First-principles data

compound, system, method, remark, length of the new Mo-H bond in the product [Å]
"β-Si3N4(0001) with 6.0 OH and 6.0 NH per nm², carrying the product of O-H* + MoOF4 → O-MoOF3* + HF", "reaction MoOF3* + H2 → MoHOF2* + HF, slab cell with a surface area of 1.50 nm²", r2SCAN+rVV10, the precursor's own reaction is doubtful; the slab has a lower form, 1.70